Computed values

Calculations on AuYH4 (Cmmm) with rev-vdW-DF2 yield an enthalpy of formation of -0.17 eV atom⁻¹.
Calculations on Na2HfMoO6 (R3) with PBE (remark: doubtful: it includes the strain energy of another functional's geometry) yield an enthalpy of formation of -2.38 eV atom⁻¹.